First-principles data

Crystal	System	Theory	Remark	Result
splitting of CHCCHCC* into co-products CHCCH* and C2* on the (110) face of molybdenum	-	harmonic transition-state theory on RPBE//rev-vdW-DF2	the barrier may be too low, as DFT didn't follow the whole path	log10 of the forward rate constant in s⁻¹ at 200 °C 2.7; log10 of the forward rate constant in s⁻¹ at 300 °C 4.5; log10 of the forward rate constant in s⁻¹ at 400 °C 5.7; base-10 logarithm of the per-site reverse rate constant in s⁻¹ at 300 °C and unit coverages 0.5
reaction cyclo[CH2CH2CH2CHCHCH]* → chd* + H* on Al-terminated Al3Ti(110)	chd: 1,3-cyclohexadiene	harmonic transition-state theory on rev-vdW-DF2	this method missed its lab check on barriers	log10 of the forward rate constant in s⁻¹ at 200 °C 2.2; log10 of the forward rate constant in s⁻¹ at 300 °C 4.1; log10 of the forward rate constant in s⁻¹ at 400 °C 5.5; base-10 logarithm of the per-site reverse rate constant in s⁻¹ at 300 °C and unit coverages 8.2
the reaction CH3* + O* → CH2* + OH* on Ir(211)	-	harmonic transition-state theory on rev-vdW-DF2	this method missed its lab check on barriers	log10 of the forward rate constant in site⁻¹ s⁻¹ at 200 °C and unit coverages -1.5; log10 of the forward rate constant in site⁻¹ s⁻¹ at 300 °C and unit coverages 1.1; log10 of the forward rate constant in site⁻¹ s⁻¹ at 400 °C and unit coverages 3.0; base-10 logarithm of the per-site reverse rate constant in s⁻¹ at 300 °C and unit coverages 0.0
the reaction CH3C(CH3)OH* → CH3C(CH2)OH* + H* on Rh(111)	-	harmonic transition-state theory on optB88-vdW//rev-vdW-DF2	the same calculation in rev-vdW-DF2 missed its lab check on barriers	log10 of the forward rate constant in s⁻¹ at 200 °C 7.4; log10 of the forward rate constant in s⁻¹ at 300 °C 8.4; log10 of the forward rate constant in s⁻¹ at 400 °C 9.1; base-10 logarithm of the per-site reverse rate constant in s⁻¹ at 300 °C and unit coverages 6.3
the reaction Ta(CH3)F4* + H* → TaF4* + CH4* on Al-terminated Al3Ta(110)	-	harmonic transition-state theory on optB88-vdW//rev-vdW-DF2	the same calculation in rev-vdW-DF2 missed its lab check on barriers; a lower minimum lies just before the saddle	log10 of the forward rate constant in site⁻¹ s⁻¹ at 200 °C and unit coverages 6.4; log10 of the forward rate constant in site⁻¹ s⁻¹ at 300 °C and unit coverages 7.5; log10 of the forward rate constant in site⁻¹ s⁻¹ at 400 °C and unit coverages 8.3
reaction Ru(C2H5)Cp(CO)2* + H* → RuCp(CO)2* + C2H6* on Ru(0001)	-	harmonic transition-state theory on RPBE//rev-vdW-DF2	-	log10 of the forward rate constant in site⁻¹ s⁻¹ at 200 °C and unit coverages 1.6; log10 of the forward rate constant in site⁻¹ s⁻¹ at 300 °C and unit coverages 3.7; log10 of the forward rate constant in site⁻¹ s⁻¹ at 400 °C and unit coverages 5.1; base-10 logarithm of the per-site reverse rate constant in s⁻¹ at 300 °C and unit coverages -9.1
reaction SiF* + H* → HF* + Si* on Mo/Si-terminated tetragonal MoSi2(110)	-	harmonic transition-state theory on RPBE//rev-vdW-DF2	a lower path, on which other bonds change too, may exist	log10 of the forward rate constant in site⁻¹ s⁻¹ at 200 °C and unit coverages -8.2; log10 of the forward rate constant in site⁻¹ s⁻¹ at 300 °C and unit coverages -4.5; log10 of the forward rate constant in site⁻¹ s⁻¹ at 400 °C and unit coverages -1.9; base-10 logarithm of the per-site reverse rate constant in s⁻¹ at 300 °C and unit coverages 5.1
CHC* → CH* + C* step on the Al-terminated (001) facet of θ-CuAl2	-	harmonic transition-state theory on rev-vdW-DF2	this method missed its lab check on barriers; the surface itself rearranges	log10 of the forward rate constant in s⁻¹ at 200 °C 3.5; log10 of the forward rate constant in s⁻¹ at 300 °C 5.2; log10 of the forward rate constant in s⁻¹ at 400 °C 6.4